compound	space group	case	functional	remark	result
silver tin fluoride (AgSnF6)	P-1	neutral Ag vacancy defect, 32-atom cell	DFT-HSE06	-	density of states within about 0.4 eV of the Fermi level 0.236 states/eV per atom
Sn4Cd2Te3S3	Amm2	-	DFT-r2SCAN	-	formation energy -0.3 eV/atom
zirconium titanium germanide (ZrTi3Ge2)	Fmm2	-	rMS-RPBEl	-	density of states within about 0.4 eV of the Fermi level 0.663 states/eV per atom
cesium potassium telluride (CsKTe3)	Cmc2_1	-	DFT-PBEsol	-	volume 40 Å³/atom
hilgardite-1A (B5Ca2ClH2O10)	P1	neutral H vacancy defect (site 1 of 2), 40-atom cell, from the pure elements	DFT-HSE06	doubtful: it includes the strain energy of another functional's geometry	formation energy 3.1 eV
Ta3VPt12 intermetallic	Fmm2	-	DFT-PBEsol	-	volume 15 Å³/atom
WC-type BRu	-	N-for-B substitution, 12.5% N	DFT-r2SCAN	-	density of states within about 0.4 eV of the Fermi level 0.308 states/eV per atom
rubidium chromium hydride (Rb3CrH6)	Fm-3m	neutral Rb vacancy defect (6-fold site), 40-atom cell	DFT-r2SCAN	-	calculated widest gap near the Fermi level 3.305 eV; calculated gap between filled and empty levels 0.000 eV
Ta5NbMo6 intermetallic	Immm	neutral Nb-on-Ta antisite defect (site 1 of 3), 24-atom cell, from the pure elements	PET-OMAD-S (machine-learned potential)	-	formation energy 0.1 eV
In5Ga2As7	Cm	Sn substituting for Ga (site 1 of 2), 1 in 6	DFT-r2SCAN	doubtful	substitution energy 0.8 eV
BaMo3Se3	P63/m	(10-10) surface, 7.7 Å film	optB86b-vdW	doubtful: it includes the strain energy of another functional's geometry	surface energy 0.5 J/m2
BrCl2LiMg (001) surface	P2_1/m	9.0 Å film	DFT-PBEsol	-	surface energy 0.2 J/m2